Computed values

Calculations on the reaction O-BCl(OH)* + H2O → O-B(OH)2* + HCl (co-reactant's ligand exchange; following O-H* + BCl3 → O-BCl2* + HCl and then O-BCl2* + H2O → O-BCl(OH)* + HCl; the grafted B is bonded to one O of the surface) on α-cristobalite SiO2(101) with 4.9 single silanols per nm² (1.63 nm² cell) with transition-state theory on HSE06-D3(BJ)//r²SCAN+rVV10 with a CCSD(T) cluster correction (remark: r2SCAN+rVV10 missed its lab check on barriers) yield a decadic logarithm of the unimolecular rate constant (s⁻¹) for reaction of the adsorbed complex at 300 °C of 7.0 and a decadic logarithm of the unimolecular rate constant (s⁻¹) for reaction of the adsorbed complex at 400 °C of 7.8.